DFT results

Co9AgCu2 (No. 2), P-1-type order, 67% pairs of dissimilar atoms by MACE-MPA-0 (machine-learned potential) -> G_Hill 74.99 GPa, Hill-averaged Young's modulus 196.3 GPa, maximum zone-centre vibrational frequency of the computational cell 244.6 cm-1, configurational energy (C2/m ordering taken as zero) 2.480 meV per atom, ν_VRH 0.309, polycrystalline P-wave velocity 5.476 km s⁻¹